DFT results

monoclinic Hf6Ta2Si2GeC [#5]
functional: HISS
volume per atom: 17 Å³/atom

V3Cr5 [Cmmm], neutral V-on-Cr antisite (site 3 of 3), 32-atom cell, V-rich
functional: N12
remark: doubtful: it includes the strain energy of another functional's geometry
formation energy E_f: 0.0 eV

rhombohedral GeTiSe3 [#148], two-dimensional structure, 1L
functional: r2SCAN+rVV10
WF: 4.8 eV

SnGe [P-1], In substituting for Sn (site 2 of 3), 1 in 12
functional: DFT (PBEsol)
density of states N(E) averaged over approximately E_F ± 0.4 eV: 0.187 states/eV per atom

tetragonal IrNi(100) surface [#141], film thickness 7.3 Å
functional: r2SCAN meta-GGA
WF: 5.3 eV

tetragonal Nb5Ga2Sb [#140], v_{Nb}^0 (11-fold site), 32-atom supercell, elemental reference states
functional: DFT (PBEsol)
formation energy E_f: 2.8 eV

monoclinic In3GaAl2As2P4 [#8]
functional: SCAN+rVV10
m_e*: 0.11 m₀

tetragonal Pt7Cu5 [#99], Ag_{Cu} (site 3 of 5), 20% Ag doping
functional: HSE12s
density of states N(E) averaged over approximately E_F ± 0.4 eV: 0.527 states/eV per atom

SrGeP2O8 [C2/m], Pb substituting for Ge, 1 in 4
functional: DFT (PBEsol)
energy of substitution: 3.0 eV

Sc7BCl12 [R-3]
functional: r2SCAN meta-GGA
density of states N(E) averaged over approximately E_F ± 0.4 eV: 0.455 states/eV per atom

MgSc2Se4 [P-42m]
functional: HSE06 hybrid DFT
single-crystal elastic constant C44: 15.10 GPa
ν_H: 0.331
polycrystalline longitudinal sound velocity: 3.486 km s⁻¹
isotropic aggregate V_S: 1.754 km s⁻¹
θ_D from elastic constants: 189.6 K

orthorhombic Co5CuAl6(010) surface [#65], film thickness 18.2 Å
functional: DFT-LDA
calculated band gap E_g: 0.0 eV

trigonal V3Mo5N8 [#164], Va_{Mo}^0 (site 3 of 3), 32-atom supercell, elemental reference states
functional: GAM
remark: doubtful: it includes the strain energy of another functional's geometry
formation energy E_f: 0.1 eV

tetragonal SrMg6Sn2 [#123], v_{Mg}^0 (site 3 of 3), 36 atoms per supercell
functional: r2SCAN meta-GGA
density of states N(E) averaged over approximately E_F ± 0.4 eV: 0.315 states/eV per atom

hexagonal Sc6RuP2 [#189]
functional: DFT-LDA
density of states N(E) averaged over approximately E_F ± 0.2 eV: 1.175 states/eV per atom

monoclinic GeSi5 [#5], v_{Si}^0 (site 5 of 6), 48 atoms per supercell
functional: r2SCAN meta-GGA
mean radial displacement of the defect's first coordination shell (positive outward): -0.290 Å
maximum host-atom displacement: 0.459 Å

CoCr2Se4 [C2/m], (110) surface, 10.2 Å film
functional: r2SCAN+rVV10
WF: 5.3 eV

trigonal TiSn3S6Se2 [#156], Sb_{Sn} (site 3 of 3), 1 of 12 replaced
functional: rVV10
remark: doubtful: the moment doesn't fit the electron count, so bands are partly filled on this k-mesh
net spin magnetic moment per cell: 0.721 μ_B
largest single-site spin moment (m_max): 0.082 μ_B

trigonal La3RhIn3Si2 [#157], Pb_{In}, 1 of 9 replaced
functional: PET-OMat-S (machine-learned potential)
energy of substitution: 0.5 eV

orthorhombic Ag2SiS3(100) surface [#36], film thickness 5.7 Å
functional: DFT-LDA
calculated direct band gap: 2.058 eV

monoclinic Co3CuAl4 [#10], Pt_{Cu}, 1 of 4 replaced
functional: WC
remark: doubtful: it includes the strain energy of another functional's geometry
energy of substitution: -1.3 eV

LiCd2InTe4 [I-42m], Si substituting for In, 1 in 4
functional: DFT (PBEsol)
remark: doubtful
energy of substitution: 1.6 eV

tetragonal PbTe3 [#129]
functional: DFT (PBEsol)
wavenumber of the lowest-lying optical phonon at the Brillouin zone centre (negative if imaginary): 21.58 cm⁻¹

VO2 [I4/m], (100) surface, 15.0 Å film
functional: r2SCAN meta-GGA
WF: 6.0 eV
measured: VO2 (P21/c): work function 4.81 eV